r2SCAN+rVV10 gives a (110)-oriented antifluorite magnesium germanide surface a γ$_{surf}$ of 0.96 J/m2.

DFT (PBEsol) predicts that the (10-11) surface of InZr3N2 [P63/mmc] has a γ$_{surf}$ of 1.75 J/m2.

r2SCAN meta-GGA gives a (103)-oriented tetragonal W$_{8}$SrBa$_{7}$O$_{32}$ surface [I$\bar{4}$] a γ$_{surf}$ of 0.58 J/m2.

r2SCAN meta-GGA predicts that the (0 1 0) face of ErGa2Pd [Cmcm, orthorhombic] has a γ$_{surf}$ of 1.28 J/m2.